Computed values

With r2SCAN+rVV10, we obtain for MoOCl4 adsorbed on the clean Cu2O(111) surface (molecular adsorption, coverage 0.81 nm⁻²) (remark: partly dissociated, with a bond stretched by over 18%; the gap nearly closes, so it's sensitive to the cell and method; distant slab atoms move, so it may depend on the cell's size; the surface is metastable, as it has a lower form; at best metastable, as a reacted form is lower in r2SCAN+rVV10) a shortest adsorbate–surface Cl–Cu distance of 2.16 Å, a shortest adsorbate–surface Mo–O distance of 2.06 Å, a shortest adsorbate–surface O–Cu distance of 1.87 Å, a largest change in Mo–Cl bond distance upon adsorption of 0.469 Å and a largest change in Mo–O bond distance upon adsorption of 0.088 Å.